Calculated properties

HSEsol gives Zr5Zn(110) surface (P4/mmm, tetragonal) (4.5 Å thick layer) a workfunction of 4.07 eV.
HSE06 hybrid DFT predicts that the (001) surface of AgAs2 (P21/c) (11.5 Å film) has a workfunction of 5.18 eV.
OFR2 predicts that a freestanding sheet of Nb3WSe8 (Cm, monoclinic) (1 monolayer) has a workfunction of 5.42 eV.
r2SCAN+rVV10 predicts that the (001) surface of Zr2In (C2/m) (20.7 Å film) has a workfunction of 3.71 eV.
HSE03 gives Ti3In(111) surface (Pm-3m, cubic) (4.7 Å thick layer) a workfunction of 4.13 eV.
HSEsol gives CoTi2Si2(100) surface (P4/mbm, tetragonal) (11.8 Å thick layer) a workfunction of 4.06 eV.
r2SCAN+rVV10 predicts that MgNiSn2(100) surface (Cmmm, orthorhombic) (6.9 Å thick layer) has a workfunction of 4.33 eV.
DFT (PBEsol) predicts that the (11-20) surface of SrCuGe (P63/mmc) (6.2 Å film) has a workfunction of 3.29 eV.
DFT (PBEsol) predicts that the (001) surface of La3FeC3 (Cmcm) (10.9 Å film) has a workfunction of 2.75 eV.
r2SCAN+SOC gives Sc3Zr(110) surface (P4/mmm, tetragonal) (11.3 Å thick layer) a workfunction of 2.96 eV.
DFT (PBEsol) predicts that a substitutional sulfur impurity at the phosphorus site (site 2 of 4) in a sheet of SiP2 (1 out of 32) (remark: doubtful) has a workfunction of 4.28 eV.
rev-vdW-DF2 predicts that the (100) surface of RuCo2Cu (I-4m2) (7.0 Å film) has a workfunction of 4.93 eV.